{"formula": "gas-phase dissociative ionization e⁻ + Mg(NH2)(NEtMe) → Mg(NH2) + NEtMe⁺ (rearranged) + 2 e⁻", "xc": "ωB97M-V//ωB97X-D3(BJ)", "remark": "not checked against measurements", "thermochemical reaction threshold ΔE(0 K) [eV]": 8.21}
{"formula": "methylated a-SiO₂ slab modeling SiOCH, bearing 2.8 Si-CH₃ groups and 1.4 OH groups per nm²", "case": "(dimethylamino)trimethylsilane adsorbed, 1.45 nm² supercell", "xc": "r2SCAN+rVV10", "remark": "not checked against measurements; one patch of a glass that a learned potential made; the slab may have a lower form", "molecular E_ads, negative for exothermic adsorption [eV]": -0.84}
{"formula": "Cl loss from adsorbed SiH₂Cl₂ to give SiH₂Cl* and Cl* on Co/Si-terminated CoSi(100) with 20.5 atoms/nm² of predeposited Co", "case": "surface cell area 1.17 nm²", "xc": "rev-vdW-DF2", "remark": "not checked against measurements; it may split as it lands; an adsorbed state may be short-lived", "reaction energy with each species adsorbed separately [eV]": -2.38}
{"formula": "polar o-HfO₂ with 6.25% of the cations replaced by In and 1.56% of the O sites left vacant as compensation", "case": "(001) film, 0% biaxial strain, Hf₃₀In₂O₆₃ SQS cell, single domain, axis 1 = long axis, axis 3 ∥ P (fluorite reference)", "xc": "DFT-r2SCAN", "remark": "not checked against measurements", "elastic constant C44 [GPa]": 90, "elastic constant C55 [GPa]": 84, "elastic constant C66 [GPa]": 121}
{"formula": "WOCl₄/H/Si₀.₅Ge₀.₅(100)-(2×1) with 1 ML H, i.e. one H per surface dimer atom", "case": "0.82 intact molecules per nm²", "xc": "RPBE-D3//r2SCAN+rVV10", "remark": "not checked against measurements; the gap nearly closes, so it's sensitive to the cell and method; one random arrangement of the alloy", "E_slab+ads − E_slab − E_ads,free [eV]": -0.74}
{"formula": "SeSn₃Zr₅", "sg": "P6₃/mcm", "case": "r2SCAN lattice parameters and atomic positions", "xc": "HSE06 + Boltzmann transport with a constant relaxation time", "remark": "the same calculation in r2SCAN missed its lab check on Hall coefficients for a constant mean free path; the mean Hall coefficient's sign depends on the scattering that is assumed; so anisotropic that a polycrystal's value can lie far from the mean", "ordinary Hall coefficient R0 at 295 K in a weak field parallel to a (negative for electron-like carriers) [×10⁻¹⁰ m³/C]": 12.5, "ordinary Hall coefficient R0 in the low-field limit (T = 295 K, H ∥ c, negative for electrons) [×10⁻¹⁰ m³/C]": -5.52, "ordinary RH at 295 K (low-field limit, directional average, negative if electron-like) [×10⁻¹⁰ m³/C]": 6.51}
{"formula": "Si(110) surface with all other sites capped by H", "case": "band of the Si-H stretch of SiH bonded to three Si (2 modes per cell) at the reacting site before the step SiH3* → SiH* + H2(g) (at two bonded surface atoms (Ge-SiH3 and Ge-H)), cell area 1.3 nm²", "xc": "DFT-PBEsol", "remark": "not checked against measurements; rough, from few k-points", "absolute IR intensity A per cell (E ∥ surface, both directions summed) [km/mol]": 170}
{"formula": "third transition state in the aqueous cleavage of the Si-N bond of Si(NH2)3-NHSi(OH)3 (a cluster model of silicon nitride) by water", "case": "3 further explicit waters, in pure water, associative path; at this point: H transfer", "xc": "B3LYP-D4/C-PCM", "Si–N distance to the leaving group [Å]": 1.990, "magnitude of the unstable-mode frequency [cm⁻¹]": 1002}
{"formula": "polar o-HfO₂ with 3.12% of the cations replaced by Sr and 1.56% of the O sites left vacant as compensation", "case": "εxx = εyy = -3% referred to the polar phase's (111) plane, this phase's own lowest-energy orientation, one SQS realization, Hf₃₁SrO₆₃", "xc": "r2SCAN+rVV10", "remark": "not checked against measurements", "total energy relative to the ferroelectric orthorhombic (Pca2_1) film [meV per formula unit]": -0.3}
{"formula": "gas-phase dissociative electron attachment e⁻ + WOCl4(SMe2) → WOCl4⁻ + Me2S", "xc": "ωB97M-V//ωB97X-D3(BJ)", "remark": "not checked against measurements", "thermochemical reaction threshold ΔE(0 K) [eV]": -3.11}
{"formula": "gas-phase reaction Hf(SiCl3)(NMe2)3 → Hf(NMe2)3 + SiCl3", "xc": "ωB97M-V//PBE0-D3(BJ)", "remark": "not checked against measurements", "bond dissociation enthalpy (BDE) at 298 K [kJ/mol]": 348.3, "G(products) − G(reactants) at 298 K and 1 bar [kJ/mol]": 291, "G(products) − G(reactants) at 500 K and 1 bar [kJ/mol]": 249, "G(products) − G(reactants) at 700 K and 1 bar [kJ/mol]": 208}
{"formula": "CCO adsorbed on Rh(211) precovered with 16.9 O per nm²", "case": "1.07 nm² cell", "xc": "optB88-vdW//rev-vdW-DF2", "remark": "the same calculation in rev-vdW-DF2 missed its lab check on clean surfaces; the surface itself rearranges; the layer rearranges into a lower form than its reference; may include a further rebuilding of the surface; the layer is metastable", "reaction energy to form it from the gases CH₄, H₂O and H₂ [eV]": 3.43, "change in adsorption energy relative to the clean surface (positive = weaker binding) [eV]": 0.91}
{"formula": "gas-phase reaction GaH2(OtBu) → GaH(OtBu) + H", "xc": "r2SCAN-D4//PBE0-D3(BJ)", "remark": "not checked against measurements", "bond dissociation enthalpy (BDE) at 298 K [kJ/mol]": 316.6}
{"formula": "gas-phase reaction AsBr2 → AsBr + Br", "xc": "a collision-limit estimate on ωB97M(2)//PBE0-D3(BJ)", "remark": "not checked against measurements", "log₁₀ of the upper-bound high-pressure-limit rate coefficient in s⁻¹ at 200 °C": -12.1, "log₁₀ of the upper-bound high-pressure-limit rate coefficient in s⁻¹ at 300 °C": -7.3, "log₁₀ of the upper-bound high-pressure-limit rate coefficient in s⁻¹ at 400 °C": -3.9}
{"formula": "gaseous FeCpH", "case": "name: (cyclopentadienyl)hydridoiron", "xc": "ωB97M-V//ωB97X-D3(BJ)", "ΔE for cation relaxation from the neutral equilibrium structure to a rearranged structure [eV]": -0.84, "anion energy change on optimisation from the neutral molecule's geometry [eV]": -0.01}
{"formula": "P at the Σ3 (111)[1-10] symmetric tilt grain boundary in fcc Cu", "case": "most stable site, one solute atom per 0.66 nm²", "xc": "DFT-r2SCAN", "r_min(P–Cu) measured from the solute [Å]": 2.52, "Bader charge of the P solute [e]": -0.57, "Voronoi volume VV of solute P [Å³]": 11.4}
{"formula": "zinc-blende AsGa", "sg": "F4̄3m", "case": "Naᵢ", "xc": "DFT-HSE06", "remark": "a lower state may be missing; this method missed its lab check", "max. stable charge state q [e]": 1, "minimum stable charge q_min [e]": 0.00}
{"formula": "gas-phase reaction Co(iPr-amd)3 → Co(iPr-amd)2 + iPr-amd", "case": "iPr-amd: N,N'-diisopropylacetamidinato", "xc": "a collision-limit estimate on r2SCAN-D4//PBE0-D3(BJ)", "remark": "not checked against measurements; the functionals disagree widely", "log₁₀ of the upper-bound high-pressure-limit rate coefficient in s⁻¹ at 200 °C": 4.5, "log₁₀ of the upper-bound high-pressure-limit rate coefficient in s⁻¹ at 300 °C": 7.9, "log₁₀ of the upper-bound high-pressure-limit rate coefficient in s⁻¹ at 400 °C": 10.3}
{"formula": "lone Mo ad-atom on Ru(101̄0)", "xc": "transition-state theory on r2SCAN+rVV10 with PBEsol's prefactor", "remark": "this method missed its lab check on barriers; the slab's magnetism may be an artefact", "single-path hopping rate in the second most favourable direction at 25 °C [s⁻¹]": 3.6e-09, "single-path hopping rate in the second most favourable direction at 100 °C [s⁻¹]": 5.1e-05, "single-path hopping rate in the second most favourable direction at 250 °C [s⁻¹]": 2.7, "single-path hopping rate in the second most favourable direction at 400 °C [s⁻¹]": 1100}
{"formula": "aqueous conversion of [Zn(HO2)3(H2O)2]⁻ (trigonal bipyramidal, singlet, ligand bound by 3 O, protonated at O ×3) to [Zn(HO2)(H2O2)2(OH)2]⁻ (trigonal bipyramidal, singlet, ligand bound by 1 O and 2 OH, protonated at O ×3 and coordinated O ×2)", "case": "balanced by liquid water; ligand, in any protonation state: peroxide", "xc": "r2SCAN-D4/SMD//B3LYP-D4 with no outer waters", "remark": "not checked against measurements", "standard Gibbs free energy change at 25 °C [kJ/mol]": -8.0}
{"formula": "the reaction CH2OH* → HCHO* + H* on Ni/Si-terminated NiSi(010) (axes b < a < c)", "xc": "rev-vdW-DF2", "remark": "this method missed its lab check", "activation energy (Ea) relative to the adsorbed reactant state [eV]": 0.35}
{"formula": "gas-phase dissociative electron attachment e⁻ + TaCl4(dmae) → TaCl4⁻ + dmae", "case": "dmae: 2-dimethylaminoethoxo", "xc": "ωB97M-V//ωB97X-D3(BJ)", "remark": "not checked against measurements; the double hybrid and the other functionals disagree; a ground state's spin is unsure", "thermochemical reaction threshold ΔE(0 K) [eV]": 2.97}
{"formula": "polar o-Hf₀.₅Zr₀.₅O₂ with 3.12% of the cations replaced by Sr and 1.56% of the O sites left vacant as compensation", "case": "(001) film, +2% biaxial strain, Zr₁₆Hf₁₅SrO₆₃ SQS cell, single domain, axis 1 = long axis, axis 3 ∥ P (fluorite reference)", "xc": "DFT (LDA)", "remark": "not checked against measurements", "piezoelectric constant e33 [C/m²]": -2.10, "piezoelectric constant e31 [C/m²]": -2.06, "piezoelectric constant e32 [C/m²]": -1.80, "piezoelectric constant e15 [C/m²]": -0.41, "piezoelectric constant e24 [C/m²]": 0.52}
{"formula": "HF on F-terminated monoclinic HfO₂(1̄11), 18.3 F per nm²", "case": "0.76 intact molecules per nm²", "xc": "RPBE-D3//r2SCAN+rVV10", "remark": "not checked against measurements; the surface is metastable, as it has a lower form; a bond of the surface opens", "E_slab+ads − E_slab − E_ads,free [eV]": -0.36}
{"formula": "clean C54-TiSi₂(001)", "case": "surface Ti atom (bonded to 8 Si, and to Cl of the adsorbate; 0.1 Å above the adsorbate-free surface's top heavy atom) beside reacted Si2Cl6 (split into Cl2Si2 (on Si and Ti), 3 × Cl (on Ti) and Cl (on Si and Ti)), coverage 0.64 × 10¹⁴ cm⁻²", "xc": "r2SCAN ΔSCF on r2SCAN+rVV10 geometries", "remark": "its lab check passed, but had no case like this; the thin slab distorts; the surface is metastable, as it has a lower form; other products may be lower", "ΔBE(Ti 2p3/2) vs. the substrate peak [eV]": 0.83, "initial-state Ti 2p3/2 chemical shift referenced to the substrate signal [eV]": 1.04, "final-state (screening) contribution to the Ti 2p3/2 binding energy shift from the substrate line [eV]": -0.21}
{"formula": "Mg_Ta in TaSi₂(101̄2) (Si-terminated, site depth 0.8 Å)", "xc": "r2SCAN+rVV10 on rescaled rev-vdW-DF2 geometries", "remark": "the same calculation in rev-vdW-DF2 missed its lab check on pure metals", "E_f(Mg_Ta) with respect to solid Mg and Ta [eV]": 1.04, "segregation energy relative to the equivalent site 4.2 Å below the surface (negative if this site is favored) [eV]": -2.01}
{"formula": "4H-SiC", "sg": "P63mc", "case": "O on C's site next to a vacancy of Si, on the hexagonal site of C and the quasi-cubic site of Si, net spin 2 μB at charge 0 and 1 μB at charge -1", "xc": "HISS", "remark": "this method missed its lab check", "acceptor ionization energy (0/-) [eV]": 2.29, "trap depth Ec − Et (0/-) [eV]": 1.39}
{"formula": "Ga₃Ti₂", "sg": "P4/m", "case": "r2SCAN lattice parameters and atomic positions", "xc": "PBEsol + Boltzmann transport with a constant mean free path", "remark": "the same calculation in r2SCAN missed its lab check; the mean Hall coefficient's sign depends on the scattering that is assumed", "ordinary Hall coefficient R0 at 295 K in a weak field parallel to a (negative for electron-like carriers) [×10⁻¹⁰ m³/C]": 2.34, "ordinary Hall coefficient R0 in the low-field limit (T = 295 K, H ∥ c, negative for electrons) [×10⁻¹⁰ m³/C]": -1.20, "ordinary RH at 295 K (low-field limit, directional average, negative if electron-like) [×10⁻¹⁰ m³/C]": 1.16}
{"formula": "vitreous Al₂O₃", "case": "reaction Al-O + NH3 → Al-NH2 + H-O of one molecule with one Al-O bond, attack on the Al of an AlO5 unit at one 1.88 Å bond chosen for a low saddle point, leaving O shared by 3 Al at 94° and 131° to that bond", "xc": "PBE0-D3(BJ) on r2SCAN+rVV10 geometries", "remark": "a learned potential made the glass; the attacked bond doesn't fully break", "computed Eg(Γ) at the transition state [eV]": 6.24, "computed Eg (supercell, Γ, product state) [eV]": 6.20}
{"formula": "the reaction Ti(C2H5)Br3* → TiBr3* + C2H5* on Al-terminated γ-TiAl(110)", "xc": "harmonic transition-state theory on r2SCAN+rVV10//rev-vdW-DF2", "remark": "the same calculation in rev-vdW-DF2 missed its lab check on barriers; the slab's lower magnetic state isn't used", "log10 of the rate constant of the forward reaction in s⁻¹ at 200 °C": 6.1, "log10 of the rate constant of the forward reaction in s⁻¹ at 300 °C": 7.4, "log10 of the rate constant of the forward reaction in s⁻¹ at 400 °C": 8.4}
{"formula": "V_O in a-In-Zn-O (In:Zn = 5:1)", "case": "realization no. 6 of the 174-atom cell", "xc": "HSE06 (relaxed in HSE06)", "remark": "a learned potential made the glass; not checked against measurements; the RPA puts such levels lower in energy", "depth of the thermodynamic transition level ε(+2/0) below the CBM, using the most stable site for each charge [eV]": -0.71}
{"formula": "pristine W(110)", "case": "MoOF4 adsorbed on a full inhibitor layer of bis(dimethylamino)dimethylsilane (bound by SiMe2(NMe2)2 → SiC4H12N* + C2H6N*; 1.3 per nm²), less one molecule per cell,, 1.48 nm² supercell", "xc": "r2SCAN+rVV10", "remark": "not checked against measurements", "molecular E_ads, negative for exothermic adsorption [eV]": -4.59}